First-principles data

Calculations on V2AgPd5 (space group I4/mmm) (on the lattice of V2NiPd5) with r2SCAN yield a mean nearest-neighbour distance of 2.702 Å and an average Ag-site bond length (12 nearest neighbors) of 2.710 Å. Calculations on tetragonal As₆Ga₇P (space group I4̄m2) (on the lattice of Ga7PSb6) with r2SCAN yield a mean nearest-neighbour distance of 2.610 Å and an average As-site bond length (4 nearest neighbors) of 2.622 Å. With r2SCAN, we obtain for orthorhombic NbSiW (space group Pnma) (on the lattice of HfWSi) a mean nearest-neighbour distance of 2.577 Å and an average Nb-site bond length (9 nearest neighbors) of 2.883 Å. With r2SCAN, we obtain for tetragonal HfP₂V₃ (space group I4mm) (+1.5% biaxial strain in the (110) plane, other dimensions held) a mean nearest-neighbour distance of 2.523 Å, a shortest Hf–neighbor distance in the first coordination shell of 2.548 Å and a d_max from Hf to its first coordination shell of 2.630 Å. Calculations on trigonal Se₂SnTe₂Zr (space group P3m1) (on the lattice of ZrTiSe2Te2) with r²SCAN+rVV10 yield a mean nearest-neighbour distance of 2.748 Å and an average Sn-site bond length (6 nearest neighbors) of 2.787 Å. Calculations on trigonal AgAuPd₂Sn (space group P3m1) (on the lattice of Pd2AuInSn) with r2SCAN yield a mean nearest-neighbour distance of 2.716 Å and an average Ag-site bond length (8 nearest neighbors) of 2.892 Å. Calculations on tetragonal AlIn₂Sc (space group P4/mmm) (on the lattice of YIn2Al) with r2SCAN yield a mean nearest-neighbour distance of 3.166 Å and an average Sc-site bond length (12 nearest neighbors) of 3.182 Å. With r2SCAN, we obtain for orthorhombic GeO₄Ti (space group Cmmm) (on the lattice of GeSiO4) a mean nearest-neighbour distance of 1.815 Å and an average Ti-site bond length (6 nearest neighbors) of 1.862 Å. With r2SCAN, we obtain for hexagonal SnTi₂ (space group P6₃/mmc) (+3% biaxial strain in the (0001) plane, other dimensions held) a mean nearest-neighbour distance of 2.811 Å, a shortest Ti–neighbor distance in the first coordination shell of 2.811 Å and a d_max from Ti to its first coordination shell of 3.144 Å. Calculations on ZnInPS (space group R3m) (on the lattice of ZnGaPS) with r2SCAN yield a mean nearest-neighbour distance of 2.301 Å and an average In-site bond length (4 nearest neighbors) of 2.404 Å. With HSE06, we obtain for wurtzite GaAs (space group P63mc) (+4.5% shear strain between [0001] and [11-20]) a mean nearest-neighbour distance of 2.447 Å, a shortest Ga–neighbor distance in the first coordination shell of 2.447 Å and a d_max from Ga to its first coordination shell of 2.471 Å. With HSE06, we obtain for tetragonal BiGa₂Nb₄Rh₄Sb (space group I4̄) (on the lattice of Nb4Co4Ga2BiSb) a mean nearest-neighbour distance of 2.470 Å and an average Rh-site bond length (8 nearest neighbors) of 2.517 Å. With r2SCAN, we obtain for tetragonal AuMoZr₂ (space group P4/mmm) (+2.25% shear strain between [100] and [001]) a mean nearest-neighbour distance of 2.869 Å, a shortest Zr–neighbor distance in the first coordination shell of 2.836 Å and a d_max from Zr to its first coordination shell of 3.479 Å. With r2SCAN, we obtain for In5GaP5As (space group P3m1) (+2% biaxial strain in the (11-20) plane, other dimensions held) a mean nearest-neighbour distance of 2.544 Å, a shortest As–neighbor distance in the first coordination shell of 2.616 Å and a d_max from As to its first coordination shell of 2.676 Å. Calculations on orthorhombic GaNi (space group Cmcm) (on the lattice of NbGa) with PBEsol yield a mean nearest-neighbour distance of 2.544 Å and an average Ni-site bond length (11 nearest neighbors) of 2.793 Å. With r2SCAN, we obtain for monoclinic Ba₂LaO₆Ta (space group C2/m) (-3% biaxial strain in the (001) plane, other dimensions held) a mean nearest-neighbour distance of 2.148 Å, a shortest O–neighbor distance in the first coordination shell of 1.977 Å and a d_max from O to its first coordination shell of 1.982 Å. Calculations on tetragonal CdMg₅O₆ (space group P4/mmm) (on the lattice of Mg5ZnO6) with r2SCAN yield a mean nearest-neighbour distance of 2.032 Å and an average Cd-site bond length (6 nearest neighbors) of 2.170 Å. Calculations on cubic In₂MgO₄ (space group Fd3̄m) (on the lattice of CdIn2O4) with r2SCAN yield a mean nearest-neighbour distance of 2.150 Å and an average Mg-site bond length (4 nearest neighbors) of 2.119 Å. Calculations on Au4CuSi (space group Cmmm) (on the lattice of Au4CuGa) with r2SCAN yield a mean nearest-neighbour distance of 2.679 Å and an average Si-site bond length (12 nearest neighbors) of 2.766 Å. Calculations on rhombohedral Ge₃Sn (space group R3m) (+1.5% biaxial strain in the (0001) plane, other dimensions held) with r2SCAN yield a mean nearest-neighbour distance of 2.531 Å, a shortest Sn–neighbor distance in the first coordination shell of 2.623 Å and a d_max from Sn to its first coordination shell of 2.668 Å. With r2SCAN, we obtain for tetragonal Cd₂O₄Si (space group I4/mmm) (on the lattice of Sr2SiO4) a mean nearest-neighbour distance of 2.027 Å and an average Cd-site bond length (9 nearest neighbors) of 2.588 Å. With r2SCAN, we obtain for chalcopyrite MgSiP2 (space group I-42d) (on the lattice of CdSiP2) a mean nearest-neighbour distance of 2.338 Å and an average Mg-site bond length (4 nearest neighbors) of 2.554 Å. With r2SCAN, we obtain for BaSi2 (space group P6/mmm) (-3% biaxial strain in the (11-20) plane, other dimensions held) a mean nearest-neighbour distance of 2.683 Å, a shortest Ba–neighbor distance in the first coordination shell of 3.377 Å and a d_max from Ba to its first coordination shell of 3.429 Å. Calculations on monoclinic C₅V₆ (space group C2/m) (on the lattice of Nb6C5) with r2SCAN yield a mean nearest-neighbour distance of 1.999 Å and an average V-site bond length (5 nearest neighbors) of 2.197 Å.